Computed values

According to PET-OMat-S (machine-learned potential), La2Co2AlAs (P4mm) has a lowest zone-center optical phonon frequency (negative if imaginary) of 80.27 1/cm.
At the MACE-MPA-0 (machine-learned potential) level, MoRu (P-6m2, hexagonal) ((0001) plane strained biaxially by -3.6%) shows a lowest zone-center optical phonon frequency (negative if imaginary) of 127.4 1/cm.
At the PBE level, Li2TiMoO6 (R3, rhombohedral) (remark: doubtful: it includes the strain energy of another functional's geometry) shows a formation energy of -2.36 eV atom⁻¹.
According to PBE, AgAuO (Cmme) has a me* of 0.44 m_0.
At the PBE0@PBE level, Na2H2SbI (Pm) shows a calculated VBM–CBM gap of 1.81 eV.
According to WC, GaBP2 (R3m, rhombohedral) ((0001) plane strained biaxially by -2%) (remark: doubtful: the gap is so narrow that the bands may be crossed or inverted) has a calculated minimum vertical band gap of 1.286 eV.
At the PBEsol level, β′-TiNi2Al shows an average volume per atom of 12.4 Å^3/atom.
According to r2SCAN, VSnSe4 (P-3m1, trigonal) has a magnetic moment per atom of 0.19 μB/atom.